Simulation summary

We ran DFT-PBEsol on trigonal Fe$_{3}$Al$_{2}$Ge (P$\bar{3}$m1) (using the Fe$_{3}$Al$_{2}$Si cell parameters) and found that its density of states within about 0.2 eV of the Fermi energy is 0.905 states/eV per atom, its spin polarisation of the electronic states near the Fermi level is -35.52 % and its highest spin moment of any atom is 0.354 μ_B.
When WPt (Pmma) is calculated with DFT (LDA) (remark: doubtful: the average over energy may be far from the value at the Fermi level itself, and can even change the other way), the density of states within about 0.2 eV of the Fermi energy is 0.642 states/eV per atom.
When rhombohedral B$_{5}$P$_{2}$As$_{2}$Sb (R3m) is calculated with MACE-MPA-0 (machine-learned potential) (remark: without LO-TO splitting), the highest Γ-point phonon frequency is 596 1/cm.
We ran HISS on rhombohedral CaCu$_{4}$P$_{2}$ (R$\bar{3}$m) (under biaxial strain of +0.5% in the (0001) plane) and found that its average volume per atom is 15 A^3/atom.